DFT-r2SCAN gives trigonal ordered Na$_{0.5}$Li$_{0.5}$VS$_2$ [P$\bar{3}$m1] (on the lattice of NaLiTa2S4) a G$_H$ of 46.48 GPa, an E$_{VRH}$ of 110.1 GPa, an elastic stiffness c11 of 144.1 GPa, an elastic stiffness c12 of 33.25 GPa and an elastic stiffness c13 of 13.98 GPa.
SevenNet-0 (machine-learned potential) gives monoclinic Nb$_2$InO$_6$ [C2/m] a G$_H$ of 29.59 GPa, an E$_{VRH}$ of 74.82 GPa, a Voigt-Reuss-Hill Poisson ratio ν$_{VRH}$ of 0.264, an isotropic aggregate V$_P$ of 4.266 km/s, a S-wave velocity of the polycrystalline material of 2.415 km/s and an elastic Debye temperature θ$_D$ of 328.5 K.
PET-MAD-S 1.6 (machine-learned potential) predicts that trigonal ordered Zn$_{0.5}$Hg$_{0.5}$Se$_{0.5}$Te$_{0.5}$ [P3m1] has a G$_H$ of 17.95 GPa, an E$_{VRH}$ of 47.74 GPa, an elastic stiffness c11 of 73.23 GPa, an elastic stiffness c12 of 33.32 GPa, an elastic stiffness c13 of 29.87 GPa and an elastic stiffness c33 of 89.25 GPa.
PET-OMat-S (machine-learned potential) predicts that tetragonal Zr$_2$HgGa [P4/mmm] has a G$_H$ of 37.76 GPa, an E$_{VRH}$ of 100.7 GPa, an elastic stiffness c11 of 131.0 GPa, an elastic stiffness c12 of 80.47 GPa, an elastic stiffness c13 of 87.58 GPa and an elastic stiffness c33 of 133.4 GPa.